DFT results

## monoclinic Sc5S7 [No. 12], Sc interstitial
DFT-r2SCAN results
volume that one added Sc atom takes up: 21.9 Å³
change of the cell's net moment with one Sc atom added: 1.4 μB